Computed values

| Crystal | Space group | Theory | Result |
|---|---|---|---|
| AuInHfO₅ | P1, No. 1 | PET-MAD, harmonic, on a structure that the potential relaxed and DFT didn't | frequency of the softest zone-centre optic mode with a machine-learning interatomic potential (negative when imaginary) 63 cm⁻¹; highest zone-centre mode wavenumber from an ML force field neglecting LO/TO splitting 731 cm⁻¹; lowest vibrational wavenumber among modes that double the unit cell (machine-learned force field, negative when imaginary) 20 cm⁻¹; MLIP minimum phonon frequency ω_min (negative if imaginary, otherwise 0) 0 cm⁻¹; highest phonon frequency from a machine-learned interatomic potential 807 cm⁻¹; ⟨ωph⟩ (ML potential) 344 cm⁻¹ |
| TiCoZnSb₂ | Pm, No. 6 | PET-MAD, harmonic, on a structure that the potential relaxed and DFT didn't | frequency of the softest zone-centre optic mode with a machine-learning interatomic potential (negative when imaginary) 4 cm⁻¹; highest zone-centre mode wavenumber from an ML force field neglecting LO/TO splitting 309 cm⁻¹; lowest vibrational wavenumber among modes that double the unit cell (machine-learned force field, negative when imaginary) -3 cm⁻¹; highest phonon frequency from a machine-learned interatomic potential 317 cm⁻¹ |
| Ga₅RuO₄ | C2/m, No. 12 | PET-MAD, harmonic, on a structure that the potential relaxed and DFT didn't | frequency of the softest zone-centre optic mode with a machine-learning interatomic potential (negative when imaginary) 17 cm⁻¹; highest zone-centre mode wavenumber from an ML force field neglecting LO/TO splitting 802 cm⁻¹; lowest vibrational wavenumber among modes that double the unit cell (machine-learned force field, negative when imaginary) 8 cm⁻¹; MLIP minimum phonon frequency ω_min (negative if imaginary, otherwise 0) 0 cm⁻¹; highest phonon frequency from a machine-learned interatomic potential 802 cm⁻¹; ⟨ωph⟩ (ML potential) 310 cm⁻¹ |
| LaYSiS₅ | P2₁/c, No. 14 | PET-MAD, harmonic, on a structure that the potential relaxed and DFT didn't | frequency of the softest zone-centre optic mode with a machine-learning interatomic potential (negative when imaginary) 60 cm⁻¹; highest zone-centre mode wavenumber from an ML force field neglecting LO/TO splitting 571 cm⁻¹; lowest vibrational wavenumber among modes that double the unit cell (machine-learned force field, negative when imaginary) 37 cm⁻¹; MLIP minimum phonon frequency ω_min (negative if imaginary, otherwise 0) 0 cm⁻¹; highest phonon frequency from a machine-learned interatomic potential 574 cm⁻¹; ⟨ωph⟩ (ML potential) 224 cm⁻¹ |
| Sr3O2(SO4) | P-1 | PET-MAD, harmonic, on a structure that the potential relaxed and DFT didn't | frequency of the softest zone-centre optic mode with a machine-learning interatomic potential (negative when imaginary) 9 cm⁻¹; highest zone-centre mode wavenumber from an ML force field neglecting LO/TO splitting 1222 cm⁻¹; lowest vibrational wavenumber among modes that double the unit cell (machine-learned force field, negative when imaginary) 1 cm⁻¹; MLIP minimum phonon frequency ω_min (negative if imaginary, otherwise 0) 0 cm⁻¹; highest phonon frequency from a machine-learned interatomic potential 1222 cm⁻¹; ⟨ωph⟩ (ML potential) 360 cm⁻¹ |
| Cu₄MoO₅ | P42₁2, No. 90 | PET-MAD, harmonic, on a structure that the potential relaxed and DFT didn't | frequency of the softest zone-centre optic mode with a machine-learning interatomic potential (negative when imaginary) 55 cm⁻¹; highest zone-centre mode wavenumber from an ML force field neglecting LO/TO splitting 819 cm⁻¹; lowest vibrational wavenumber among modes that double the unit cell (machine-learned force field, negative when imaginary) 40 cm⁻¹; MLIP minimum phonon frequency ω_min (negative if imaginary, otherwise 0) 0 cm⁻¹; highest phonon frequency from a machine-learned interatomic potential 972 cm⁻¹; ⟨ωph⟩ (ML potential) 320 cm⁻¹ |
| Co₃Sn₃As₄ | C2/c, No. 15 | PET-MAD, harmonic, on a structure that the potential relaxed and DFT didn't | frequency of the softest zone-centre optic mode with a machine-learning interatomic potential (negative when imaginary) 34 cm⁻¹; highest zone-centre mode wavenumber from an ML force field neglecting LO/TO splitting 307 cm⁻¹; lowest vibrational wavenumber among modes that double the unit cell (machine-learned force field, negative when imaginary) 19 cm⁻¹; MLIP minimum phonon frequency ω_min (negative if imaginary, otherwise 0) 0 cm⁻¹; highest phonon frequency from a machine-learned interatomic potential 307 cm⁻¹; ⟨ωph⟩ (ML potential) 174 cm⁻¹ |
| Mg₆As | Pmmn, No. 59 | PET-MAD, harmonic, on a structure that the potential relaxed and DFT didn't | frequency of the softest zone-centre optic mode with a machine-learning interatomic potential (negative when imaginary) 12 cm⁻¹; highest zone-centre mode wavenumber from an ML force field neglecting LO/TO splitting 358 cm⁻¹; lowest vibrational wavenumber among modes that double the unit cell (machine-learned force field, negative when imaginary) 6 cm⁻¹; MLIP minimum phonon frequency ω_min (negative if imaginary, otherwise 0) 0 cm⁻¹; highest phonon frequency from a machine-learned interatomic potential 373 cm⁻¹; ⟨ωph⟩ (ML potential) 184 cm⁻¹ |
| MoPt₃P₅ | Pca2₁, No. 29 | PET-MAD, harmonic, on a structure that the potential relaxed and DFT didn't | frequency of the softest zone-centre optic mode with a machine-learning interatomic potential (negative when imaginary) 26 cm⁻¹; highest zone-centre mode wavenumber from an ML force field neglecting LO/TO splitting 483 cm⁻¹; lowest vibrational wavenumber among modes that double the unit cell (machine-learned force field, negative when imaginary) 13 cm⁻¹; MLIP minimum phonon frequency ω_min (negative if imaginary, otherwise 0) 0 cm⁻¹; highest phonon frequency from a machine-learned interatomic potential 483 cm⁻¹; ⟨ωph⟩ (ML potential) 250 cm⁻¹ |
| BaMg₂In₂N₄ | P4/m, No. 83 | PET-MAD, harmonic, on a structure that the potential relaxed and DFT didn't | frequency of the softest zone-centre optic mode with a machine-learning interatomic potential (negative when imaginary) 45 cm⁻¹; highest zone-centre mode wavenumber from an ML force field neglecting LO/TO splitting 638 cm⁻¹; lowest vibrational wavenumber among modes that double the unit cell (machine-learned force field, negative when imaginary) 40 cm⁻¹; MLIP minimum phonon frequency ω_min (negative if imaginary, otherwise 0) 0 cm⁻¹; highest phonon frequency from a machine-learned interatomic potential 649 cm⁻¹; ⟨ωph⟩ (ML potential) 307 cm⁻¹ |
| Hf₂TiN₄ | Cmc2₁, No. 36 | PET-MAD, harmonic, on a structure that the potential relaxed and DFT didn't | frequency of the softest zone-centre optic mode with a machine-learning interatomic potential (negative when imaginary) 62 cm⁻¹; highest zone-centre mode wavenumber from an ML force field neglecting LO/TO splitting 719 cm⁻¹; lowest vibrational wavenumber among modes that double the unit cell (machine-learned force field, negative when imaginary) 43 cm⁻¹; MLIP minimum phonon frequency ω_min (negative if imaginary, otherwise 0) 0 cm⁻¹; highest phonon frequency from a machine-learned interatomic potential 739 cm⁻¹; ⟨ωph⟩ (ML potential) 378 cm⁻¹ |
| Au₂Hf₂O₅ | C2/m, No. 12 | PET-MAD, harmonic, on a structure that the potential relaxed and DFT didn't | frequency of the softest zone-centre optic mode with a machine-learning interatomic potential (negative when imaginary) 4 cm⁻¹; highest zone-centre mode wavenumber from an ML force field neglecting LO/TO splitting 800 cm⁻¹; lowest vibrational wavenumber among modes that double the unit cell (machine-learned force field, negative when imaginary) -7 cm⁻¹; MLIP minimum phonon frequency ω_min (negative if imaginary, otherwise 0) -9 cm⁻¹; highest phonon frequency from a machine-learned interatomic potential 801 cm⁻¹ |
| Cr2IrSe5 | P21/m | PET-OMat, harmonic, on a structure that the potential relaxed and DFT didn't | frequency of the softest zone-centre optic mode with a machine-learning interatomic potential (negative when imaginary) 12 cm⁻¹; highest zone-centre mode wavenumber from an ML force field neglecting LO/TO splitting 276 cm⁻¹; lowest vibrational wavenumber among modes that double the unit cell (machine-learned force field, negative when imaginary) 5 cm⁻¹; MLIP minimum phonon frequency ω_min (negative if imaginary, otherwise 0) 0 cm⁻¹; highest phonon frequency from a machine-learned interatomic potential 276 cm⁻¹; ⟨ωph⟩ (ML potential) 165 cm⁻¹ |
| U₃N₅ | P1̄, No. 2 | PET-OMat, harmonic, on a structure that the potential relaxed and DFT didn't | frequency of the softest zone-centre optic mode with a machine-learning interatomic potential (negative when imaginary) 83 cm⁻¹; highest zone-centre mode wavenumber from an ML force field neglecting LO/TO splitting 603 cm⁻¹; lowest vibrational wavenumber among modes that double the unit cell (machine-learned force field, negative when imaginary) 48 cm⁻¹; MLIP minimum phonon frequency ω_min (negative if imaginary, otherwise 0) 0 cm⁻¹; highest phonon frequency from a machine-learned interatomic potential 603 cm⁻¹; ⟨ωph⟩ (ML potential) 290 cm⁻¹ |
| GaSi₅ | Cmce, No. 64 | PET-MAD, harmonic, on a structure that the potential relaxed and DFT didn't | frequency of the softest zone-centre optic mode with a machine-learning interatomic potential (negative when imaginary) -33 cm⁻¹; highest zone-centre mode wavenumber from an ML force field neglecting LO/TO splitting 512 cm⁻¹; lowest vibrational wavenumber among modes that double the unit cell (machine-learned force field, negative when imaginary) -34 cm⁻¹; MLIP minimum phonon frequency ω_min (negative if imaginary, otherwise 0) -34 cm⁻¹; highest phonon frequency from a machine-learned interatomic potential 512 cm⁻¹ |
| Al₃C₂ | P3̄m1, No. 164 | PET-MAD, harmonic, on a structure that the potential relaxed and DFT didn't | frequency of the softest zone-centre optic mode with a machine-learning interatomic potential (negative when imaginary) 16 cm⁻¹; highest zone-centre mode wavenumber from an ML force field neglecting LO/TO splitting 878 cm⁻¹; lowest vibrational wavenumber among modes that double the unit cell (machine-learned force field, negative when imaginary) -92 cm⁻¹; MLIP minimum phonon frequency ω_min (negative if imaginary, otherwise 0) -92 cm⁻¹; highest phonon frequency from a machine-learned interatomic potential 878 cm⁻¹ |
| Sr2Mo2O5 | I4/mmm | PET-MAD, harmonic, on a structure that the potential relaxed and DFT didn't | frequency of the softest zone-centre optic mode with a machine-learning interatomic potential (negative when imaginary) 40 cm⁻¹; highest zone-centre mode wavenumber from an ML force field neglecting LO/TO splitting 582 cm⁻¹; lowest vibrational wavenumber among modes that double the unit cell (machine-learned force field, negative when imaginary) -83 cm⁻¹; MLIP minimum phonon frequency ω_min (negative if imaginary, otherwise 0) -83 cm⁻¹; highest phonon frequency from a machine-learned interatomic potential 632 cm⁻¹ |
| YCo3Ti2N4 | C2/m | PET-OMat, harmonic, on a structure that the potential relaxed and DFT didn't | frequency of the softest zone-centre optic mode with a machine-learning interatomic potential (negative when imaginary) 20 cm⁻¹; highest zone-centre mode wavenumber from an ML force field neglecting LO/TO splitting 768 cm⁻¹; lowest vibrational wavenumber among modes that double the unit cell (machine-learned force field, negative when imaginary) -100 cm⁻¹; MLIP minimum phonon frequency ω_min (negative if imaginary, otherwise 0) -100 cm⁻¹; highest phonon frequency from a machine-learned interatomic potential 768 cm⁻¹ |
| NdInVN₃ | P4/nmm, No. 129 | PET-OMat, harmonic, on a structure that the potential relaxed and DFT didn't | frequency of the softest zone-centre optic mode with a machine-learning interatomic potential (negative when imaginary) -165 cm⁻¹; highest zone-centre mode wavenumber from an ML force field neglecting LO/TO splitting 775 cm⁻¹; lowest vibrational wavenumber among modes that double the unit cell (machine-learned force field, negative when imaginary) -167 cm⁻¹; MLIP minimum phonon frequency ω_min (negative if imaginary, otherwise 0) -167 cm⁻¹; highest phonon frequency from a machine-learned interatomic potential 800 cm⁻¹ |
| BaPd₃Si₅ | R3m, No. 160 | PET-MAD, harmonic, on a structure that the potential relaxed and DFT didn't | frequency of the softest zone-centre optic mode with a machine-learning interatomic potential (negative when imaginary) 86 cm⁻¹; highest zone-centre mode wavenumber from an ML force field neglecting LO/TO splitting 407 cm⁻¹; lowest vibrational wavenumber among modes that double the unit cell (machine-learned force field, negative when imaginary) 62 cm⁻¹; MLIP minimum phonon frequency ω_min (negative if imaginary, otherwise 0) 0 cm⁻¹; highest phonon frequency from a machine-learned interatomic potential 415 cm⁻¹; ⟨ωph⟩ (ML potential) 211 cm⁻¹ |
| Rh₂SiSe₅ | P2/m, No. 10 | PET-MAD, harmonic, on a structure that the potential relaxed and DFT didn't | frequency of the softest zone-centre optic mode with a machine-learning interatomic potential (negative when imaginary) 44 cm⁻¹; highest zone-centre mode wavenumber from an ML force field neglecting LO/TO splitting 427 cm⁻¹; lowest vibrational wavenumber among modes that double the unit cell (machine-learned force field, negative when imaginary) -17 cm⁻¹; MLIP minimum phonon frequency ω_min (negative if imaginary, otherwise 0) -17 cm⁻¹; highest phonon frequency from a machine-learned interatomic potential 427 cm⁻¹ |
| CoHf2Se6 | P-3m1 | PET-MAD, harmonic, on a structure that the potential relaxed and DFT didn't | frequency of the softest zone-centre optic mode with a machine-learning interatomic potential (negative when imaginary) 7 cm⁻¹; highest zone-centre mode wavenumber from an ML force field neglecting LO/TO splitting 271 cm⁻¹; lowest vibrational wavenumber among modes that double the unit cell (machine-learned force field, negative when imaginary) 4 cm⁻¹; MLIP minimum phonon frequency ω_min (negative if imaginary, otherwise 0) 0 cm⁻¹; highest phonon frequency from a machine-learned interatomic potential 271 cm⁻¹; ⟨ωph⟩ (ML potential) 147 cm⁻¹ |
| ZnSn₂SiO₅ | P2₁, No. 4 | PET-MAD, harmonic, on a structure that the potential relaxed and DFT didn't | frequency of the softest zone-centre optic mode with a machine-learning interatomic potential (negative when imaginary) 51 cm⁻¹; highest zone-centre mode wavenumber from an ML force field neglecting LO/TO splitting 1032 cm⁻¹; lowest vibrational wavenumber among modes that double the unit cell (machine-learned force field, negative when imaginary) 26 cm⁻¹; MLIP minimum phonon frequency ω_min (negative if imaginary, otherwise 0) 0 cm⁻¹; highest phonon frequency from a machine-learned interatomic potential 1045 cm⁻¹; ⟨ωph⟩ (ML potential) 357 cm⁻¹ |
| Ca₂GaSnN₃ | Pnma, No. 62 | PET-MAD, harmonic, on a structure that the potential relaxed and DFT didn't | frequency of the softest zone-centre optic mode with a machine-learning interatomic potential (negative when imaginary) 61 cm⁻¹; highest zone-centre mode wavenumber from an ML force field neglecting LO/TO splitting 743 cm⁻¹; lowest vibrational wavenumber among modes that double the unit cell (machine-learned force field, negative when imaginary) 37 cm⁻¹; MLIP minimum phonon frequency ω_min (negative if imaginary, otherwise 0) 0 cm⁻¹; highest phonon frequency from a machine-learned interatomic potential 743 cm⁻¹; ⟨ωph⟩ (ML potential) 296 cm⁻¹ |
| HfAl₃Si | Pmmn, No. 59 | PET-MAD, harmonic, on a structure that the potential relaxed and DFT didn't | frequency of the softest zone-centre optic mode with a machine-learning interatomic potential (negative when imaginary) 72 cm⁻¹; highest zone-centre mode wavenumber from an ML force field neglecting LO/TO splitting 408 cm⁻¹; lowest vibrational wavenumber among modes that double the unit cell (machine-learned force field, negative when imaginary) 27 cm⁻¹; MLIP minimum phonon frequency ω_min (negative if imaginary, otherwise 0) 0 cm⁻¹; highest phonon frequency from a machine-learned interatomic potential 408 cm⁻¹; ⟨ωph⟩ (ML potential) 232 cm⁻¹ |
| In2N | P3m1 | PET-MAD, harmonic, on a structure that the potential relaxed and DFT didn't | frequency of the softest zone-centre optic mode with a machine-learning interatomic potential (negative when imaginary) 3 cm⁻¹; highest zone-centre mode wavenumber from an ML force field neglecting LO/TO splitting 597 cm⁻¹; lowest vibrational wavenumber among modes that double the unit cell (machine-learned force field, negative when imaginary) -20 cm⁻¹; MLIP minimum phonon frequency ω_min (negative if imaginary, otherwise 0) -20 cm⁻¹; highest phonon frequency from a machine-learned interatomic potential 597 cm⁻¹ |
| LaGa₂P₃ | Amm2, No. 38 | PET-MAD, harmonic, on a structure that the potential relaxed and DFT didn't | frequency of the softest zone-centre optic mode with a machine-learning interatomic potential (negative when imaginary) 13 cm⁻¹; highest zone-centre mode wavenumber from an ML force field neglecting LO/TO splitting 421 cm⁻¹; lowest vibrational wavenumber among modes that double the unit cell (machine-learned force field, negative when imaginary) 7 cm⁻¹; MLIP minimum phonon frequency ω_min (negative if imaginary, otherwise 0) 0 cm⁻¹; highest phonon frequency from a machine-learned interatomic potential 421 cm⁻¹; ⟨ωph⟩ (ML potential) 213 cm⁻¹ |
| AuGaHfO₃ | P2₁/c, No. 14 | PET-MAD, harmonic, on a structure that the potential relaxed and DFT didn't | frequency of the softest zone-centre optic mode with a machine-learning interatomic potential (negative when imaginary) 33 cm⁻¹; highest zone-centre mode wavenumber from an ML force field neglecting LO/TO splitting 800 cm⁻¹; lowest vibrational wavenumber among modes that double the unit cell (machine-learned force field, negative when imaginary) 14 cm⁻¹; MLIP minimum phonon frequency ω_min (negative if imaginary, otherwise 0) 0 cm⁻¹; highest phonon frequency from a machine-learned interatomic potential 802 cm⁻¹; ⟨ωph⟩ (ML potential) 311 cm⁻¹ |
| BaTi₂Se₅ | P2₁/m, No. 11 | PET-MAD, harmonic, on a structure that the potential relaxed and DFT didn't | frequency of the softest zone-centre optic mode with a machine-learning interatomic potential (negative when imaginary) 10 cm⁻¹; highest zone-centre mode wavenumber from an ML force field neglecting LO/TO splitting 362 cm⁻¹; lowest vibrational wavenumber among modes that double the unit cell (machine-learned force field, negative when imaginary) 5 cm⁻¹; MLIP minimum phonon frequency ω_min (negative if imaginary, otherwise 0) 0 cm⁻¹; highest phonon frequency from a machine-learned interatomic potential 362 cm⁻¹; ⟨ωph⟩ (ML potential) 138 cm⁻¹ |
| Mg₃W₅Ag₂ | P4/nmm, No. 129 | PET-MAD, harmonic, on a structure that the potential relaxed and DFT didn't | frequency of the softest zone-centre optic mode with a machine-learning interatomic potential (negative when imaginary) 7 cm⁻¹; highest zone-centre mode wavenumber from an ML force field neglecting LO/TO splitting 291 cm⁻¹; lowest vibrational wavenumber among modes that double the unit cell (machine-learned force field, negative when imaginary) 2 cm⁻¹; MLIP minimum phonon frequency ω_min (negative if imaginary, otherwise 0) 0 cm⁻¹; highest phonon frequency from a machine-learned interatomic potential 303 cm⁻¹; ⟨ωph⟩ (ML potential) 156 cm⁻¹ |
| Rb3Fe2GaO6 | P21 | a learned potential, harmonic, on a structure that the potential relaxed and DFT didn't | frequency of the softest zone-centre optic mode with a machine-learning interatomic potential (negative when imaginary) 37 cm⁻¹; highest zone-centre mode wavenumber from an ML force field neglecting LO/TO splitting 824 cm⁻¹; lowest vibrational wavenumber among modes that double the unit cell (machine-learned force field, negative when imaginary) 11 cm⁻¹; MLIP minimum phonon frequency ω_min (negative if imaginary, otherwise 0) 0 cm⁻¹; highest phonon frequency from a machine-learned interatomic potential 826 cm⁻¹; ⟨ωph⟩ (ML potential) 286 cm⁻¹ |
| Ag₂AlSn₃Ge₃ | Pmma, No. 51 | PET-MAD, harmonic, on a structure that the potential relaxed and DFT didn't | frequency of the softest zone-centre optic mode with a machine-learning interatomic potential (negative when imaginary) 7 cm⁻¹; highest zone-centre mode wavenumber from an ML force field neglecting LO/TO splitting 257 cm⁻¹; lowest vibrational wavenumber among modes that double the unit cell (machine-learned force field, negative when imaginary) 4 cm⁻¹; MLIP minimum phonon frequency ω_min (negative if imaginary, otherwise 0) 0 cm⁻¹; highest phonon frequency from a machine-learned interatomic potential 283 cm⁻¹; ⟨ωph⟩ (ML potential) 141 cm⁻¹ |